Calculated properties

surface-fluorinated α-Al₂O₃(0001), 10.2 F nm⁻², reaction Al* + F* + H2O(g) → Al(OH)* + HF(g) at a top Al atom (originally bonded to 3 F and 3 O), on a reconstructed surface, cell area 1.37 nm² by rev-vdW-DF2//r2SCAN+rVV10 (remark: not checked against measurements; the surface has many rebuilt forms, and lower ones may exist) → ΔE of ligand uptake -0.18 eV
fivefold site on the (01-12) surface of GaF₃, reaction Ga* + DME(g) → Ga(DME)* (DME = 1,2-dimethoxyethane) at a top Ga atom (originally bonded to 5 F), periodic surface cell, 2.01 nm² in area by HSE06-D3(BJ)//r2SCAN+rVV10 (remark: not checked against measurements) → ΔE of ligand uptake -1.65 eV
pristine bixbyite Y₂O₃(111) surface, reaction Y(CH3COO)2* + CH3COOH(g) → Y(CH3COO)3* + H* (on O) at a top Y atom (originally bonded to 5 O), periodic surface cell, 1.94 nm² in area by ωB97M-V//r2SCAN+rVV10 (remark: not checked against measurements; a state may be metastable) → ΔE of ligand uptake -2.87 eV
SrF₂(111), reaction Sr* + F* + HI(g) → SrI* + HF(g) at a top Sr atom (originally bonded to 7 F), periodic surface cell, 1.29 nm² in area by HSE06-D3(BJ)//r2SCAN+rVV10 (remark: not checked against measurements) → ΔE of ligand uptake -0.52 eV
hexagonal La₂O₃(0001) with no adsorbed species, reaction LaCl3(py)* + pyridine(g) → LaCl3(py)2* (py = pyridine) at a top La atom (originally bonded to 6 O), periodic surface cell, 1.20 nm² in area by r2SCAN+rVV10 (remark: not checked against measurements; a state may be metastable) → ΔE of ligand uptake -0.22 eV
sixfold-coordinated site on ScF₃(100), reaction Sc* + F* + SiBr4(g) → ScBr* + SiFBr3(g) at a top Sc atom (originally bonded to 6 F), periodic surface cell, 1.62 nm² in area by HSE06-D3(BJ)//r2SCAN+rVV10 (remark: not checked against measurements) → ΔE of ligand uptake -0.48 eV
six-coordinate site of α-AlF₃(01-12), reaction AlI* + F* + HI(g) → AlI2* + HF(g) at a top Al atom (originally bonded to 6 F), periodic surface cell, 1.92 nm² in area by rev-vdW-DF2//r2SCAN+rVV10 (remark: not checked against measurements; a state may be metastable) → ΔE of ligand uptake 1.08 eV
CoCl₂(10-14) slab with one more CoCl₂ unit, reaction Co(CO)* + CO(g) → Co(CO)2* at the added Co atom (originally bonded to 4 Cl), periodic surface cell, 1.49 nm² in area by rev-vdW-DF2//r2SCAN+rVV10 (remark: not checked against measurements) → ΔE of ligand uptake -1.24 eV
m-ZrO₂(-111) fluorinated to 18.0 F per nm², reaction Zr(NMe2)3* + F* + HNMe2(g) → Zr(NMe2)4* + HF(g) at a top Zr atom (originally bonded to 6 F; already out on the surface, 6.4 Å from its lattice site), on a reconstructed surface, cell area 1.33 nm² by rev-vdW-DF2//r2SCAN+rVV10 (remark: not checked against measurements; includes a rearrangement of the surface; the surface has many rebuilt forms, and lower ones may exist; the surface is metastable, as it has a lower form) → ΔE of ligand uptake 0.95 eV
amorphous-phase ZrF₄, reaction ZrI* + F* + SiI4(g) → ZrI2* + SiFI3(g) at a top Zr atom (originally bonded to 6 F), periodic surface cell, 1.39 nm² in area by r2SCAN+rVV10 (remark: not checked against measurements; one site of one small amorphous model) → ΔE of ligand uptake 0.18 eV
CdF2(111), reaction Cd(Me2amd)* + F* + H(Me2amd)(g) → Cd(Me2amd)2* + HF(g) (Me2amd = N,N'-dimethylacetamidinate) at a top Cd atom (originally bonded to 7 F), 1.50 nm² cell by RPBE//r2SCAN+rVV10 (remark: not checked against measurements; a state may be metastable) → ΔE of ligand uptake 1.29 eV
β-ZrF4(100) with one added ZrF4 unit, reaction ZrH2* + F* + SiH4(g) → ZrH3* + SiH3F(g) at the added Zr atom (originally bonded to 6 F), 1.54 nm² cell by rev-vdW-DF2//r2SCAN+rVV10 (remark: not checked against measurements) → ΔE of ligand uptake 0.82 eV
uncovered (110) surface of TiO₂ in the rutile structure, reaction Ti(acnac)* + Hacnac(g) → Ti(acnac)2* + H* (on O) (acnac = 4-iminopent-2-en-2-olate) at a top Ti atom (originally bonded to 5 O), periodic surface cell, 1.15 nm² in area by r2SCAN+rVV10 (remark: not checked against measurements; a state may be metastable; crowded by its periodic images; sensitive to the slab's thickness) → ΔE of ligand uptake -0.47 eV
GaN(0001):F (3 F per 4 top Ga), reaction Ga* + F* + C2H6(g) → Ga(C2H5)* + HF(g) at a top Ga atom (originally bonded to 3 N and 3 F), periodic surface cell, 1.40 nm² in area by ωB97M-V//r2SCAN+rVV10 (remark: not checked against measurements; the polar slab has an unscreened field) → ΔE of ligand uptake 0.73 eV
ZnF₂(101), reaction Zn* + F* + Sn(acac)2(g) → Zn(acac)* + SnF(acac)(g) at a top Zn atom (originally bonded to 5 F), periodic surface cell, 1.32 nm² in area by ωB97M-V//r2SCAN+rVV10 (remark: not checked against measurements) → ΔE of ligand uptake -0.66 eV
amorphous SiO₂ at a free-OH density of 1.4 nm⁻², reaction Si* + Htfac(g) → Si(tfac)* + H* (on O) (tfac = trifluoroacetylacetonate) at a top Si atom (originally bonded to 4 O), periodic surface cell, 1.45 nm² in area by ωB97M-V//r2SCAN+rVV10 (remark: not checked against measurements; one patch of a glass that a learned potential made; the site is in a strained three-membered ring; the surface is metastable, as it has a lower form) → ΔE of ligand uptake -1.70 eV
NiCl₂(10-14) slab with one more NiCl₂ unit, reaction Ni* + THF(g) → Ni(THF)* at the added Ni atom (originally bonded to 4 Cl), periodic surface cell, 1.44 nm² in area by RPBE//r2SCAN+rVV10 (remark: not checked against measurements; its electronic state is in doubt) → ΔE of ligand uptake -0.29 eV
fluorinated rutile SnO₂(110) slab with 9.3 surface F per nm², reaction SnH3* + F* + SiH4(g) → SnH4* + SiH3F(g) at a top Sn atom (originally bonded to 5 O and 1 F), periodic surface cell, 1.29 nm² in area by rev-vdW-DF2//r2SCAN+rVV10 (remark: not checked against measurements; a state may be metastable; sensitive to the slab's thickness; the last uptake includes an O atom's return to its site) → ΔE of ligand uptake -0.18 eV
CoF₂(110), reaction Co* + F* + SiCl4(g) → CoCl* + SiFCl3(g) at a top Co atom (originally bonded to 5 F), periodic surface cell, 1.25 nm² in area by RPBE//r2SCAN+rVV10 (remark: not checked against measurements; its electronic state is in doubt) → ΔE of ligand uptake -0.73 eV
BaF2(111), reaction Ba(NMe2)* + F* + Ga(NMe2)3(g) → Ba(NMe2)2* + GaF(NMe2)2(g) at a top Ba atom (originally bonded to 7 F), 1.48 nm² cell by HSE06-D3(BJ)//r2SCAN+rVV10 (remark: not checked against measurements) → ΔE of ligand uptake 1.38 eV
LaCl₃(10-10), reaction La(HCOO)2* + Cl* + HCOOH(g) → La(HCOO)3* + HCl(g) at a top La atom (originally bonded to 8 Cl), periodic surface cell, 1.96 nm² in area by HSE06-D3(BJ)//r2SCAN+rVV10 (remark: not checked against measurements) → ΔE of ligand uptake 0.13 eV
CaF₂(111), reaction Ca* + TMEDA(g) → Ca(TMEDA)* (TMEDA = tetramethylethylenediamine) at a top Ca atom (originally bonded to 7 F), periodic surface cell, 1.52 nm² in area by r2SCAN+rVV10 (remark: not checked against measurements) → ΔE of ligand uptake -1.00 eV
InF₃(01-12), reaction In(tfac)* + F* + Htfac(g) → In(tfac)2* + HF(g) (tfac = trifluoroacetylacetonate) at a top In atom (originally bonded to 6 F), periodic surface cell, 1.17 nm² in area by RPBE//r2SCAN+rVV10 (remark: not checked against measurements; a state may be metastable) → ΔE of ligand uptake 1.42 eV
pristine bixbyite In₂O₃(111) surface, reaction InCl3(CO)* + CO(g) → InCl3(CO)2* at a top In atom (originally bonded to 5 O), periodic surface cell, 1.78 nm² in area by rev-vdW-DF2//r2SCAN+rVV10 (remark: not checked against measurements; a state may be metastable) → ΔE of ligand uptake -0.37 eV